First-principles data

Calculations on an ordered monolayer of the thiol C10H5F17S (R-SH → RS* + ½ H2, R = 1H,1H,2H,2H-perfluorodecyl) on pristine (111) facet of Cu (grafting density 3.64 molecules/nm², 2 per simulation cell) with BEEF-vdW on rev-vdW-DF2 geometries (remark: this kind of calculation missed its lab check; without the metal adatoms that real thiolates bind; such changes were mostly too negative) yield a change in work function on coating of 0.36 eV.
Calculations on an In atom (with a share of the trapped electrons; neighbours O at 2.11, 2.20 and 2.37 Å; nearest metal Zn at 2.81 Å; 2.67 Å from the defect) at an O vacancy holding one H (charge -1; as H on metal; the missing O was bonded to 1 In, 1 Ga and 1 Zn; nearest metals Zn at 1.6 Å, Ga at 2.1 Å, In at 2.7 Å, In at 3.6 Å and In at 3.7 Å) in amorphous InGaZnO₄ with a low mass density of 5.24 g cm⁻³ with r2SCAN (remark: a learned potential made the glass; metals trap two of the electrons, and in HSE06 such forms are almost never as stable as charge +1; includes a lasting rearrangement of the glass) yield a gain of s electrons in the atom's sphere (relative to the same atom without the defect) of 0.24.
Calculations on an Ag-for-Ti substitution in TiSi₂ (Fddd) (a shortest, b intermediate, c longest) with r2SCAN (remark: not checked against measurements) yield a formation energy relative to that of Ag's most stable site (extreme Ti-rich limit, where a native defect costs no energy) of 2.04 eV, a formation energy relative to that of Ag's most stable site (extreme Si-rich limit, where a native defect costs no energy) of 0.00 eV and a formation energy relative to that of Ag's most stable site (chemical potentials midway between their two extremes) of 0.00 eV.
Calculations on the gas-phase ligand exchange RuCl2(CO)3 + AlH3 → RuHCl(CO)3 + AlH2Cl with CCSD(T)//ωB97X-D3(BJ) (remark: not checked against measurements) yield a reaction enthalpy at 298 K of -157.0 kJ/mol.
Calculations on L12 TiPd₃ (r2SCAN lattice parameters and atomic positions) with HSE06 yield a product ρλ of resistivity and mean free path (constant mean free path) of 31.6 ×10⁻¹⁶ Ω m².
Calculations on Mo ad-cluster of 5 atoms on a freestanding MoS₂ sheet one layer thick, lacking one in 16 of its top S atoms (lowest-energy isomer identified, without surface reaction) with PBEsol (remark: the same calculation in r2SCAN+rVV10 missed its lab check) yield an energy per atom relative to the bulk metal of 2.13 eV and a binding energy per atom against free atoms (positive if bound) of 4.99 eV.
With LC-ωPBE-D3(BJ)/SMD//B3LYP-D4 with no outer waters and a literature proton hydration energy, we obtain for the aqueous equilibrium [Ru(C2H4NO2)(H2O)4]²⁺ ⇌ [Ru(C2H4NO2)(OH)(H2O)3]⁺ + H⁺ (ligand, in any protonation state: glycinate) (remark: the same calculation in ωB97M-V/SMD missed its lab check; the method's mean absolute error on like measurements is 4.1 log units) a pKa at 25 °C of -0.2.
With transition-state theory on rev-vdW-DF2//r²SCAN+rVV10, we obtain for the reaction [C2H2N3]* + HfCl4 → Cl* + [C2H2N3]HfCl3 at a full inhibitor layer of 1,2,4-triazole (bound by triazole + OH* → C2H2N3* + H2O; 3.4 per nm²) on non-crystalline SiO₂ with 4.1 surface OH groups per square nanometer (surface cell area 1.45 nm², p = 10 Pa) (remark: not checked against measurements; an unconfirmed saddle; one patch of a glass that a learned potential made; the slab has a lower form; with estimated vibrations) a log10 of the net rate per site in s⁻¹, ignoring competing reactions (150 °C) of -8.4, a log10 of the net rate per site in s⁻¹, ignoring competing reactions (250 °C) of -5.2 and a log10 of the net rate per site in s⁻¹, ignoring competing reactions (350 °C) of -4.5.
Calculations on Co at the symmetric [11̄00] tilt grain boundary with (112̄2) boundary plane in hcp Ru (0.95 nm² per solute atom) with r2SCAN (remark: only its sign was checked against measurements; the host has moments that may be an artifact) yield a Rice-Wang change in the work of separation per solute atom (negative if embrittling) (solute at its most stable site on either fracture surface) of -0.52 eV and a change in the work of separation per area (solute at its most stable site on either fracture surface) of -0.09 J/m².
Calculations on the reaction H* + H* → H2(g) (recombinative desorption) at neighbouring atoms of two dimers in one row (Ge-H and Ge-H) on H-covered Ge(001)-2×1, with one C atom as the first atom's partner in its dimer (2.56 nm² cell) with transition-state theory on RPBE//r²SCAN+rVV10 (remark: r2SCAN+rVV10 missed its lab check on barriers) yield a log10 of the rate constant of crossing the barrier in s⁻¹ (300 °C) of 1.2, a log10 of the rate constant of crossing the barrier in s⁻¹ (400 °C) of 3.0 and a log10 of the rate constant of crossing the barrier in s⁻¹ (500 °C) of 4.3.
Calculations on the gas-phase dissociation SnMe2Br2⁺ → SnMe2Br⁺ + Br with ωB97M-V//ωB97X-D3(BJ) (remark: not checked against measurements) yield a dissociation energy at 0 K of 0.91 eV.
Calculations on an unsupported 8-cation-layer (110) slab cleaved from ferroelectric o-HfO₂ (Pca21) (c-axis polarization, 1 NH₃ added to each side of the slab, in-plane cell area 36 Å²) with r²SCAN+rVV10 (remark: not checked against measurements) yield a mean bond length of NH2 bound to 1 cation (at the surface) of 2.09 Å, a mean Bader charge of NH2 bound to 1 cation (at the surface) of -0.62 e, a mean bond length of OH bound to 2 cations (at the surface) of 2.18 Å and a mean Bader charge of OH bound to 2 cations (at the surface) of -0.71 e.
With PBEsol, we obtain for random vacancies on the Al sublattice of CuAl₂ (I4/mcm) (Al-site fraction 18%, overall site fraction 11.9/100) (remark: the lattice partly rebuilt itself on relaxing; a cell changed shape, which a film might not allow) a density of 4.64 g/cm³ and a volume change from the perfect crystal with as many sites (uncertain by 0.5 points or more) of -11.2 %.
With RPBE//rev-vdW-DF2, we obtain for the reaction Ru(Me-amd)(CO)2* → Ru(Me-amd)(CO)* + CO* on Ru/Si-terminated CsCl-type RuSi(110) (Me-amd: N,N'-dimethylacetamidinate) (remark: this method puts whole depositions too far uphill) a reaction energy (each species adsorbed separately) of -0.18 eV.
Calculations on the band of the Si-H stretch of SiH bonded to three Si (one mode per cell) at the reacting site before the step SbH3(g) → SbH2* + H* (at two bonded surface atoms (bare Si and bare Si)) on H/Si(110) (H-capped everywhere but the reacting site) (1.3 nm² surface cell) with rev-vdW-DF2 (remark: not checked against measurements) yield an infrared intensity (per cell, field normal to the surface) of 8.2 km/mol.
With LAK on r²SCAN geometries, we obtain for the nearest metal to an H on metal at an O vacancy holding one H (charge -1; with two electrons trapped on metals) in amorphous indium gallium zinc oxide with an atomic ratio of In:Ga:Zn = 1:1:2 (remark: such values missed their lab check; a learned potential made the glass; most sites may ionize in a larger cell; most sites include a lasting rearrangement of the glass; most sites are probably less stable than at charge +1) a size of the quadrupole coupling C_Q of ⁶⁷Zn (mean over 7 sites where that is Zn) of 23.1 MHz, a size of the quadrupole coupling C_Q of ⁶⁷Zn (lowest of 7 sites where that is Zn) of 15.7 MHz, a size of the quadrupole coupling C_Q of ⁶⁷Zn (highest of 7 sites where that is Zn) of 37.9 MHz and a scatter (1σ) of the size of the quadrupole coupling C_Q of ⁶⁷Zn (over 7 sites where that is Zn) of 7.6 MHz.